Calculated properties

DFT (r2SCAN) predicts that Sc3BiPO (P2_1/m) has a real permittivity ε′ at 633 nm of 11 and an imaginary part of the dielectric function at 633 nm of 9.6.
DFT (r2SCAN) gives LaPd4Ag (F-43m) a real permittivity ε′ at 633 nm of 1.1 and an imaginary part of the dielectric function at 633 nm of 18.
DFT (r2SCAN) gives La2Au3Ga2 (Cmcm) a real permittivity ε′ at 633 nm of -3.3 and an imaginary part of the dielectric function at 633 nm of 20.
DFT (r2SCAN) gives TaPd9Zn2 (P4/mmm) a real permittivity ε′ at 633 nm of 1.3 and an imaginary part of the dielectric function at 633 nm of 42.
DFT (r2SCAN) gives ZrPd9Ga2 (P4/mmm) a real permittivity ε′ at 633 nm of 7.6 and an imaginary part of the dielectric function at 633 nm of 35.
DFT (r2SCAN) gives Ca2HfPt7P3 (I-4m2) a real permittivity ε′ at 633 nm of 1.3 and an imaginary part of the dielectric function at 633 nm of 19.
DFT (r2SCAN) predicts that Zr3Co2Ru (Cmmm) has a real permittivity ε′ at 633 nm of 9.6 and an imaginary part of the dielectric function at 633 nm of 20.
DFT (r2SCAN) gives W3Mo (Cmmm) a real permittivity ε′ at 633 nm of 6.2 and an imaginary part of the dielectric function at 633 nm of 28.
DFT (r2SCAN) predicts that La2Ir3CuSi4 (P-4m2) has a real permittivity ε′ at 633 nm of -5.2 and an imaginary part of the dielectric function at 633 nm of 12.
DFT (r2SCAN) gives YNiSiN (P4/nmm) a real permittivity ε′ at 633 nm of 4.1 and an imaginary part of the dielectric function at 633 nm of 4.7.
DFT (r2SCAN) predicts that Rh2HfGa (I4/mmm) has a real permittivity ε′ at 633 nm of 11 and an imaginary part of the dielectric function at 633 nm of 16.
DFT (r2SCAN) predicts that SrMgNiZn2 (Imm2) has a real permittivity ε′ at 633 nm of -11 and an imaginary part of the dielectric function at 633 nm of 15.
DFT (r2SCAN) gives CaPtAl2 (R3m) a real permittivity ε′ at 633 nm of -5.4 and an imaginary part of the dielectric function at 633 nm of 12.
DFT (r2SCAN) gives CaIrAs (P2_13) a real permittivity ε′ at 633 nm of 10 and an imaginary part of the dielectric function at 633 nm of 17.
DFT (r2SCAN) gives Nd2Ir3Ge5 (Ibam) a real permittivity ε′ at 633 nm of 6.2 and an imaginary part of the dielectric function at 633 nm of 15.
r2SCAN+rVV10 gives In3Se4 (R-3m) a real permittivity ε′ at 633 nm of 6.0 and an imaginary part of the dielectric function at 633 nm of 2.9.